We ran DFT-r2SCAN on TaCuS$_2$ (P6$_3$mc) ((0001) biaxial strain, ε$_∥$ = +3%, ε$_⊥$ = 0) (remark: doubtful) and found that its near-Fermi-level density of states (DOS, window half-width ≈ 0.2 eV) is 0.028 states/eV per atom.
When ThAsSe (P4/nmm) is calculated with DFT-PBEsol, the near-Fermi-level density of states (DOS, window half-width ≈ 0.2 eV) is 0.370 states/eV per atom.
We ran DFT-r2SCAN on NaAg$_3$Al (P6/mmm) and found that its near-Fermi-level density of states (DOS, window half-width ≈ 0.2 eV) is 0.248 states/eV per atom.
We ran DFT-PBEsol on Ag2ZnPbS4 (I-42m) (+1.2% biaxial strain in the (100) plane) (remark: doubtful) and found that its near-Fermi-level density of states (DOS, window half-width ≈ 0.2 eV) is 0.274 states/eV per atom.
When Hf2ZrTi2N5 (Imm2) (-1.6% biaxial strain in the (100) plane) is calculated with DFT-r2SCAN, the near-Fermi-level density of states (DOS, window half-width ≈ 0.2 eV) is 0.370 states/eV per atom, the strain energy is 10.73 meV/atom and the mean in-plane normal stress in the tension-positive convention is -9.902 GPa.
When Ti$_4$CN$_3$ (C2/m) is calculated with LDA (VWN), the near-Fermi-level density of states (DOS, window half-width ≈ 0.2 eV) is 0.380 states/eV per atom.
We ran DFT-PBEsol on Hf$_2$Zr$_2$C$_3$N (R3m) and found that its near-Fermi-level density of states (DOS, window half-width ≈ 0.2 eV) is 0.158 states/eV per atom.
We ran RPBE on AgInSe$_2$ (P4/nmm) ((001) biaxial strain, ε$_∥$ = +3%, ε$_⊥$ = 0) and found that its near-Fermi-level density of states (DOS, window half-width ≈ 0.2 eV) is 0.320 states/eV per atom.